Calculated properties

Im-3m Na(110) on Im-3m W(110), fit 2
functional: r2SCAN+rVV10
work of separation W_sep: 1.43 J/m^2
minimum interfacial distance: 2.99 Å
work function difference (Na minus W): -2.08 eV

fcc Au(111)/tetragonal Cu2ZnGeSe4(103)
functional: r2SCAN+rVV10
remark: this method failed a lab check: work of separation
work of separation W_sep: 0.909 J/m^2

rhombohedral Ge4As2Te7(0001)/cubic Rb2O(111)
functional: r2SCAN+rVV10
work of separation W_sep: 0.341 J/m^2
minimum interfacial distance: 3.64 Å
interface dipole Δ: 2.37 eV

P63/mmc La(0001) on Im-3m Ta(110)
functional: r2SCAN+rVV10
work of separation W_sep: 2.84 J/m^2
minimum interfacial distance: 2.92 Å
work function difference (La minus Ta): -1.59 eV

tetragonal ZrO2(101)/trigonal HfS2(0001)
functional: r2SCAN+rVV10
work of separation W_sep: 0.426 J/m^2
minimum interfacial distance: 3.13 Å
interface dipole Δ: 0.675 eV

orthorhombic CaBr2(110)/hexagonal MoTe2(0001)
functional: r2SCAN+rVV10
work of separation W_sep: 0.173 J/m^2
minimum interfacial distance: 3.57 Å
interface dipole Δ: 0.0146 eV

Cmcm TaB(010) on Fm-3m CaO(100), fit 2
functional: r2SCAN+rVV10
remark: this method failed a lab check: work of separation
work of separation W_sep: 0.977 J/m^2

I-4 Cu2ZnGeTe4(001) on F-43m InAs(100)
functional: r2SCAN+rVV10
work of separation W_sep: 1.41 J/m^2
minimum interfacial distance: 2.36 Å

tetragonal Sn(110)/CrB-type TaB(010), fit 3
functional: r2SCAN+rVV10
work of separation W_sep: 3.34 J/m^2
minimum interfacial distance: 2.79 Å
work function difference (Sn minus TaB): 0.107 eV

Ag(001)/MgCO3(10−14) stack
functional: r2SCAN+rVV10
remark: this method failed a lab check: a work of adhesion's change between two substrates
work of separation W_sep: 0.470 J/m^2
min(W_sep, 2γ_metal): 0.472 J/m^2
contact angle: 129 °

wurtz-stannite Cu2ZnSiS4(010)/orthorhombic PbZrO3(011)
functional: r2SCAN+rVV10
work of separation W_sep: 0.562 J/m^2
minimum interfacial distance: 1.98 Å
interface dipole Δ: 0.403 eV

stannite Ag2ZnSnS4(001)/cubic AlP(100)
functional: r2SCAN+rVV10
work of separation W_sep: 1.71 J/m^2
minimum interfacial distance: 2.39 Å
interface dipole Δ: -1.31 eV